First-principles data

Calculations on neutral As on the Sb site in LaYAsSb [R3m, #160] (relative to the pure elements, supercell of 28 atoms) with DFT (r2SCAN) yield a defect formation energy of -0.63 eV. With r2SCAN+SOC, we obtain for a neutral Ba vacancy defect in BaAu2Ga2 [P4/nmm, #129] (relative to the pure elements, supercell of 40 atoms) (remark: doubtful: it includes the strain energy of another functional's geometry) a defect formation energy of 3.46 eV.